Calculated properties

We ran r2SCANh on In2BAs3O12 (P63/m) and found that its theoretical Eg (direct) is 4.70 eV, its ρ_calc is 4.45 g cm⁻³ and its ΔE vs. competing phases is 14 meV per atom.
We ran r2SCAN on Ba4InBi4 (210) (#137) and found that its work function φ is 3.44 eV.
We ran Boltzmann equation in PET-MAD, on a structure that the potential relaxed and DFT didn't on cubic Lu2O3 (temperature: 300) and found that its off-diagonal fraction κOD/κL at 300 K (phonon Boltzmann transport, MLFF) is 7.94 %, its Γ_4ph/Γ_total of heat-carrying modes (300 K, BTE, ML potential) is 2.8 %, its phonon MFP at 50% of cumulative κL at 300 K from the Boltzmann transport equation with an MLIP is 121.6 nm, its κ_lat (a axis, 300 K, MLIP-BTE) is 10.53 W/(m K), its b-axis lattice thermal conductivity at 300 K (machine-learned interatomic potential, phonon BTE) is 10.53 W/(m K) and its c-axis phonon thermal conductivity κph at T = 300 K (Boltzmann transport equation, MLFF) is 10.53 W/(m K). Experimentally, it has a thermal conductivity of 12.6 W/(m K) (single crystal, undoped) and a thermal conductivity of 12.2 W/(m K) (bixbyite, 298 K, undoped).
When S (#154) is calculated with BSE on r2SCAN, the X-ray linear dichroism (XLD) at the sulfur K edge is 0.51 Mb and the energy of the first S K-edge peak below the conduction band minimum (BSE) is 1.7 eV.
We ran r2SCAN on YCu6In6 (#71) and found that its resistivity–mean free path product is 17.1 10⁻¹⁶ Ω m², its resistivity times electron mean free path along the axis where the product is smallest is 13.4 10⁻¹⁶ Ω m², its ρλ along the worst axis is 20.3 10⁻¹⁶ Ω m² and its signed spin polarisation of the current (majority +, minority −) is 0.00 %.
When PbAl2O4 (#40) is calculated with Boltzmann equation in r2SCAN, the relative coherence contribution to the lattice thermal conductivity at 300 K (BTE, r2SCAN) is 16.73 %, the max-to-min anisotropy ratio of the phonon thermal conductivity at 300 K from r²SCAN BTE calculations is 1.50, the κ_lat along the lowest-conductivity axis (T = 300 K, BTE, r²SCAN) is 1.83 W/(m K), the average frequency-normalised phonon broadening at 300 K at the r2SCAN level is 2.8 % and the direction-averaged lattice contribution to the thermal conductivity at 300 K from Boltzmann transport theory at the r2SCAN level is 2.21 W/(m K).
When the (-112) surface of Sc11Nb3O24 (P1) is calculated with r2SCAN, the E_surf is 1.14 J m⁻².
We ran r2SCAN on the (102) surface of Al2GeSe (I-42d) and found that its E_surf is 0.78 J m⁻².
When Sr2SbH (#123) is calculated with r2SCAN+rVV10, the ρ_calc is 4.15 g cm⁻³, the ΔE vs. competing phases is 102 meV per atom and the cohesive energy is 3.25 eV atom⁻¹.
When BiSb2Se3 (#164) is calculated with r2SCAN+rVV10, the ρ_calc is 6.63 g cm⁻³, the ΔE vs. competing phases is 15 meV per atom, the cohesive energy is 2.99 eV atom⁻¹ and the total DOS at the Fermi energy is 0.04 per eV per atom.
When Sc5AsSe5 (#12) is calculated with r2SCAN, the ΔEf is -1.90 eV atom⁻¹.
We ran Boltzmann equation in r2SCAN on YO(OH) (#11) and found that its average phonon linewidth-to-frequency ratio at 300 K from the Boltzmann transport equation with r2SCAN is 89.36 %.
When Pb4SiS6 (Cc) is calculated with r2SCAN, the electronic contribution to the dielectric constant from r2SCAN is 7.84.
We ran r2SCAN+rVV10 on pauflerite (VO(SO4)) (remark: without LO-TO splitting) and found that its highest-frequency Γ mode without LO–TO splitting is 1212 cm^-1.
We ran r2SCAN on SbSiTe3 (#148) and found that its theoretical Kane energy parameter of the lowest vertical band-to-band transition is 0.76 eV.
We ran r2SCAN on Mg2ZnBN3 (#194) and found that its net magnetic moment μ is 0.00 μB per atom.